Calculated properties

r2SCAN meta-GGA run on Co₂Pd (#164), (011̄1) face finished: work function = 4.83 eV
r2SCAN meta-GGA run on Fe2Pd3Pt3 (R-3m) finished: net moment = 1.16 μB/atom
r2SCAN meta-GGA run on Zr6AlGe (P-1), no spin finished: volume = 21.2 Å³/atom
r2SCAN meta-GGA run on Sr4Ti4O11 (Amm2) finished: shear modulus = 92 GPa, Young's modulus = 232 GPa
r²SCAN+rVV10 run on BiAlRuTe5 (Pmn21) finished: energy of formation = -0.35 eV/atom
r²SCAN+rVV10 run on GaSn₃As₅ (#156) finished: volume = 23.2 Å³/atom
r2SCAN meta-GGA run on ZrMoN (P4/nmm) finished: shear modulus = 145 GPa, Young's modulus = 367 GPa
r2SCAN meta-GGA run on RaAg₂Au₄ (#62) finished: volume = 22.1 Å³/atom